DFT results

| Crystal | System | Functional | Remark | Apparent activation energy relative to the gas-phase reactant [eV] |
|---|---|---|---|---|
| reaction Ir(EtCp)(cod)* → Ir(cod)* + (EtCp)* on Ir(111) precovered with 5.0 O per nm² | 1.61 nm² cell, cod: 1,5-cyclooctadiene | rev-vdW-DF2 | this method missed its lab check on clean surfaces' barriers; any barrier to entering the layer is left out; the saddle is mainly another motion than the bond's breaking | -0.41 |
| the reaction NH3* → NH2* + H* on Mo(110) precovered with 3.6 Br per nm² | 1.12 nm² cell | r2SCAN+rVV10//rev-vdW-DF2 | the same calculation in rev-vdW-DF2 missed its lab check on clean surfaces' barriers; any barrier to entering the layer is left out | -0.43 |